DFT results

[r2SCAN] rhombohedral CdAlSbSe (space group R3m) (remark: without LO-TO splitting): maximum zone-center phonon frequency (no LO-TO splitting) = 343 cm^-1